| crystal | space group | case | theory | remark | substitution energy E_sub [eV] |
|---|---|---|---|---|---|
| AgNCO | P21/m, No. 11 | Se_Ag center, 1 in 8 | r2SCAN | doubtful: it includes the strain energy of another functional's geometry | 1.81 |
| Ga3AlN3As | Cm | Cd substituting for Al (site 1 of 2), 1 in 4 | PET-OMat-S (machine-learned potential) | - | 2.66 |
| ZrPdAg | P4/nmm, No. 129 | Mo_Zr center, 1 in 8 | SevenNet-l3i5 (machine-learned potential) | - | 1.34 |
| Ga3AlP2As2 | P-4m2, No. 115 | Zn_Al center, 1 in 4 | PBEsol+D3(BJ) | doubtful: it includes the strain energy of another functional's geometry | 1.37 |
| TaNi2Al5 | I4/mmm, No. 139 | Zr_Ta center, 1 in 5 | r2SCAN+rVV10+SOC | - | -1.10 |
| Sc8Ru2Al | Cm, No. 8 | Y_Sc center (5-fold site), 1 in 24 | HSE06 | - | 0.19 |
| TiCr2 | Fd-3m | Ga substituting for Ti, 1 in 8 | PBEsol | - | 0.60 |
| Ba5Pt2In | Fmmm, No. 69 | Ge_In center, 1 in 4 | optB88-vdW | doubtful: it includes the strain energy of another functional's geometry | -0.28 |
| TiMo2S6 | Cm, No. 8 | Sb_Mo center (site 2 of 2), 1 in 6 | MACE-MPA-0 (machine-learned potential) | doubtful: it includes the strain energy of another functional's geometry | 4.06 |
| B20 nickel monosilicide | - | Li_Ni center, 1 in 16 | LDA | doubtful: it includes the strain energy of another functional's geometry | 1.20 |
| Mg3Sc2Ru | P4/mmm, No. 123 | Li_Mg center (next to 12 Mg), 1 in 27 | r2SCAN | - | -0.03 |
| CrV2S4 | P-1, No. 2 | P_S center (5-fold site), 1 in 16 | MACE-MPA-0 (machine-learned potential) | - | 0.78 |